Simulation summary

BaCoTeO5 [C2/c] by r2SCAN+U => magnetic moment per atom 0.0 μB per atom